rhombohedral As2Ge3Te6 [#166], scheme: MBD-FI, parts: layers | HSE06+TS (on r2SCAN+rVV10's structures) | E_exf (HSE06+TS) 16.8 meV/Å^2
monoclinic GeRhTe4 [#12], scheme: MBD-FI, parts: layers | HSE06+TS (on r2SCAN+rVV10's structures, with its gain from restacking) | E_exf (HSE06+TS) 36.35 meV/Å^2
1T-titanium diselenide, scheme: MBD-FI, parts: layers | HSE06+TS (on r2SCAN+rVV10's structures) | E_exf (HSE06+TS) 31.45 meV/Å^2
monoclinic Br6Li2Re [#12], scheme: MBD-FI, parts: layers | HSE06+TS (on r2SCAN+rVV10's structures) (remark: unreliable with an alkali metal) | E_exf (HSE06+TS) 17.3 meV/Å^2
tetragonal I2Li4O [#139], scheme: MBD-FI, parts: layers | HSE06+TS (on r2SCAN+D4's structures) (remark: unreliable with an alkali metal) | E_exf (HSE06+TS) 66.2 meV/Å^2
o'-P2O5 [Pnma], scheme: MBD-FI, parts: layers | HSE06+TS (on r2SCAN+rVV10's structures) | E_exf (HSE06+TS) 38.0 meV/Å^2
monoclinic CrNbSe5 [#11], scheme: MBD-FI, parts: layers | HSE06+TS (on r2SCAN+rVV10's structures) | E_exf (HSE06+TS) 33.89 meV/Å^2
monoclinic zinc metaarsenite [#14], scheme: MBD-FI, parts: layers | HSE06+TS (on r2SCAN+rVV10's structures) | E_exf (HSE06+TS) 18.7 meV/Å^2
Mg4NiO4(OH)2 [R-3m], scheme: MBD-FI, parts: layers | HSE06+TS (on r2SCAN+U+rVV10's structures) | E_exf (HSE06+TS) 75.2 meV/Å^2
BiInSe3 [R3m], scheme: MBD-FI, parts: layers | HSE06+TS (on r2SCAN's structures) | E_exf (HSE06+TS) 17.5 meV/Å^2